{"formula": "(010)-oriented orthorhombic Bi₂SF₄ surface", "sg": "Cmcm", "xc": "r2SCAN+rVV10", "remark": "the crystal distorts in a learned potential", "ionization potential (semilocal DFT) [eV]": 7.84, "semilocal EA [eV]": 5.35}
{"formula": "rhombohedral CeBiOS₂", "sg": "R-3m", "xc": "r2SCAN+rVV10", "largest local moment [μB]": 0.89, "saturation magnetic polarisation Js [T]": 0.00, "energy by which FM order is favored over the best competing order [meV per magnetic atom]": -4}
{"formula": "β-lithium orthotantalate", "case": "Hᵢ center", "xc": "derived from HSE06, and from the study of a defect (r2SCAN, against HSE06's band edges)", "E_form(H⁺) at the H donor level [eV]": 2.57}
{"formula": "(01-12)-oriented trigonal Al₂V₄O₉ surface", "sg": "P-3c1", "xc": "r²SCAN", "non-dissociative H₂ adsorption energy with the r2SCAN functional [eV]": -0.30}
{"formula": "Hg8Cd7PdO16", "sg": "P21/c", "case": "(10-4) surface", "xc": "r²SCAN", "surface energy [J m-2]": 0.74}
{"formula": "(100)-oriented Ruddlesden-Popper bilayer calcium ruthenate surface", "xc": "r²SCAN", "remark": "on (100), O next to Ca, H to Ca and O", "r²SCAN barrier height ΔE‡ for dissociating adsorbed H₂O [eV]": 0.07, "r2SCAN transition-state energy for H₂O dissociation [eV]": -0.95}
{"formula": "triclinic Li₁₉Cd₁₀In₂Sn₈SbS₃₉", "sg": "P1", "xc": "r²SCAN", "ΔHf [eV/atom]": -0.99}
{"formula": "(111)-oriented cubic Y₂OsRh surface", "sg": "Fm-3m", "xc": "r²SCAN", "work function [eV]": 3.40}
{"formula": "(120)-oriented orthorhombic ordered In₀.₅Ga₀.₅Sb surface", "sg": "Pna2₁", "xc": "r²SCAN", "surface energy [J m-2]": 0.41}
{"formula": "orthorhombic vanadyl molybdate (VMoO₅)", "sg": "Pnma", "xc": "r²SCAN", "magnetization M [μB per atom]": 0.00}
{"formula": "cubic Ru₂MnIn", "sg": "Fm-3m", "xc": "r²SCAN", "density [g/cm3]": 10.36, "decomposition energy (negative if stable) [meV atom⁻¹]": 106, "E_coh [eV/atom]": 4.59, "N(EF) [per eV per atom]": 0.66}
{"formula": "Zn3BeO4", "sg": "Pmn21", "xc": "r²SCAN", "ΔHf [eV/atom]": -1.95}
{"formula": "triclinic ordered Hf₀.₈₇₅Zr₀.₁₂₅O₂", "sg": "P-1", "xc": "r²SCAN", "shear modulus G [GPa]": 102, "modulus of elasticity in tension [GPa]": 262}
{"formula": "Mn5Fe", "sg": "Cmmm", "xc": "r²SCAN", "ΔHf [eV/atom]": 0.04}
{"formula": "tetragonal Cs₂CaI₄", "sg": "I4/mmm", "xc": "HSE", "computed band gap Eg [eV]": 4.78}
{"formula": "triclinic Bi₁₂AuTa₃O₂₈", "sg": "P1", "xc": "HSE", "mean atomic volume [Å^3/atom]": 15.1}